First-principles data

Task: estimate the HSE result for C substituting for O, with H added, near the a-HfO2/a-InGaZn4O7 interface (z = 3.7 Å into amorphous InGaZn4O7, with z = 0 at interface 1) (remark: one site in one model; includes a wider rearrangement of the stack; an unsure charge correction; the passivant doesn't stay bonded at the defect; not checked against measurements).
Answer: H binding energy relative to interstitial H 5.8 Å into a-InGaZn4O7, positive if bound, EF at the CBM of a-InGaZn4O7 1.02 eV

Q: What does r²SCAN+rVV10 give for the reaction O-H* + InMe3 → O-InMe2* + CH4 (first ligand exchange) on α-cristobalite SiO2(101) with 2.4 OTMS and 2.4 OH per nm² (lateral cell size 1.63 nm²)?
A: The vacuum-referenced highest occupied level of the reacted slab once any volatile product has desorbed is -6.21 eV, the lowest unoccupied energy level of the product slab with respect to vacuum, without any gaseous by-product is -1.01 eV and the post-step minus pre-step surface dipole moment per cell (outward positive, any released gas excluded) is 0.11 e Å.

Q: What does r²SCAN+rVV10 give for 2H-WSe2 (P63/mmc) with Te on 1% of the Se sites (3.2×10²⁰ cm⁻³) (bulk layered crystal, periodic array of neutral dopants, at the undoped r2SCAN+rVV10 lattice) (remark: not checked against measurements)?
A: The mean stress-free linear lattice strain is 0.098 %, the stress-free strain along c is 0.166 %, the relative change in lattice parameter perpendicular to c at zero stress is 0.064 %, the linear lattice strain per unit dopant concentration is 3.04 Å3 and the calculated energy gap change attributable purely to doping-induced lattice strain is 0.007 eV.

Q: What does PBEsol ΔSCF on r²SCAN+rVV10 geometries give for a Cl atom (bonded to Hf; one of 4 alike) of intact adsorbed HfCl4 on (OH + H)/Ge(100)-(2×1) (one pair per dimer, all OH on one side of the row) (adsorbate coverage of 0.78 per nm²) (remark: not checked against measurements; at best metastable, as a reacted form is lower)?
A: The EB(Cl 2p3/2) − EB(Cl 2p3/2, Cl bonded to Hf in HfCl4 gas) is -3.09 eV.

Task: estimate the rev-vdW-DF2 result for SiH2F adsorbed on Ni/Si-terminated NiSi(010) (axes b < a < c) (remark: a bond is so stretched that an adsorbate may be little more than its pieces; some starts fell apart, so it may be short-lived).
Answer: shortest Si-Ni distance (adsorbate Si, surface Ni) 2.27 Å, shortest Si-Si bond length at the adsorbate/surface interface 2.33 Å, shortest H-Si distance (adsorbate H, surface Si) 1.65 Å, shortest H-Ni distance (adsorbate H, surface Ni) 1.61 Å, intra-adsorbate F–Si bond length 1.61 Å and intra-adsorbate Si–H bond length 1.75 Å

Task: estimate the r²SCAN+rVV10//rev-vdW-DF2 result for NiCl2 adsorbed on Ni-terminated δ-Ni2Si(100) (axes b < a < c) precovered with 5.7 I per nm² (1.05 nm² cell) (remark: the same calculation in rev-vdW-DF2 missed its lab check on clean surfaces; it may split as it lands).
Answer: ΔE_ads (negative for stable adsorption) -3.63 eV and change in adsorbate binding energy from the clean surface (positive = weakened, negative = strengthened) 0.06 eV

Task: estimate the r²SCAN result for an O atom (bonded to 4 In; 3.59 Å from the defect) at interstitial H (charge -1; as a hydroxyl; nearest metals In at 2.6 Å, Zn at 2.6 Å, In at 2.6 Å, In at 2.9 Å and Zn at 2.9 Å) in a-In-Zn-O (cation ratio In:Zn = 1:1) (remark: such values missed their lab check; a learned potential made the glass; metals trap two of the electrons, and in HSE06 such forms are almost never as stable as charge +1; includes a lasting rearrangement of the glass).
Answer: ¹⁷O QCC (C_Q) -1.95 MHz and quadrupolar asymmetry 0.50

Q: What does rev-vdW-DF2 give for CCHCH2CHC adsorbed on Pt(111)?
A: The shortest C-Pt distance (adsorbate C, surface Pt) is 1.97 Å, the maximum C-C bond length within the adsorbate is 1.51 Å and the longest C-H bond length in the adsorbate is 1.11 Å.